With r2SCAN, we obtain for a neutral O vacancy defect (Vac_O) in Rb2CdO2 (space group Pbcn) a change of the net moment by a vacancy of 0.00 μB. With r2SCAN, we obtain for a neutral S vacancy defect (Vac_S) in Cu2Al2Te3S (space group C2) a change of the net moment by a vacancy of 0.00 μB. Calculations on a neutral O vacancy defect (Vac_O) in galaxite (MnAl2O4) with r2SCAN yield a change of the net moment by a vacancy of 0.00 μB. Calculations on a neutral W vacancy defect (Vac_W) in RbLuW2O8 (space group P-3m1) with r2SCAN yield a change of the net moment by a vacancy of 0.00 μB. Calculations on a neutral Y vacancy in Y4AgSe3 (space group Cmmm) with r2SCAN yield a change of the net moment by a vacancy of 0.00 μB. With r2SCAN, we obtain for a neutral Os vacancy defect (Vac_Os) in PaOs (space group Cmcm) a change of the net moment by a vacancy of 0.00 μB. Calculations on a neutral V vacancy in Y3VO6 (space group Cmc21) with r2SCAN+U yield a change of the net moment by a vacancy of -5 μB. With r2SCAN+rVV10, we obtain for a neutral Te vacancy in CuCd2GaTe4 (space group I-42m) a change of the net moment by a vacancy of 0.00 μB.